compound	symmetry	case	theory	remark	phonon-induced electrical resistivity parallel to the basal plane at 300 K [micro-ohm cm]	c-axis electron-phonon resistivity at 300 K [micro-ohm cm]	λe-ph	electronic mean free path ℓ at 300 K [nm]
hexagonal Nb2CdC	P63/mmc	-	DFT-r2SCAN	-	55.11	42.87	0.332	5.936
trigonal Sc3HfAl2C2	P3m1	-	DFT-PBEsol	doubtful	79.42	2718	1.265	1.551
ZrIrAuZn	I-4m2	-	DFT-PBEsol	doubtful	45.97	63.56	0.154	18.10
SrMgPdZn	R3m	-	DFT-r2SCAN	-	12.89	36.82	0.413	8.462
tetragonal Mo2CuRh	P4/mmm	same cell size and shape as Mo2IrRh	DFT-PBEsol	-	33.62	37.81	1.312	2.631
D019 Ti3In	-	-	DFT-r2SCAN	-	97.81	42.25	0.298	4.313
tetragonal CaLaNi	I4mm	-	DFT-r2SCAN	-	56.17	90.09	0.634	2.632
Mg4CuAl	I422	-	DFT-r2SCAN	-	8.672	9.538	0.361	13.82
rhombohedral Ti2NbW3N6	R3	-	DFT-r2SCAN	doubtful: differences from other cells or methods may come from unequal k-meshes, smearings or other settings	23.31	52.79	0.592	4.732
rhombohedral SrMg2Rh	R3m	-	DFT-r2SCAN	-	17.64	40.18	0.293	9.871
tetragonal MoTa2W3	P4/mmm	-	DFT-r2SCAN	-	4.426	5.411	0.213	21.65
hexagonal MoNb5N6	P-62m	-	DFT-r2SCAN	-	14.73	26.50	0.172	16.56
cubic Y3GaN	Pm-3m	uniaxial strain ∥ [001]: +1.6%, transverse dimensions constant	DFT-PBEsol	-	26.32	26.41	0.232	9.013
hexagonal La3CdAl3Ge2	P-62m	-	DFT-r2SCAN	doubtful	131.6	189.6	0.559	3.248
Ni2Ge	P-62m	-	DFT-PBEsol	-	15.81	11.11	0.207	12.11
rhombohedral Ag2Ni3Sn2	R-3m	-	DFT-r2SCAN	-	10.22	32.66	0.353	9.006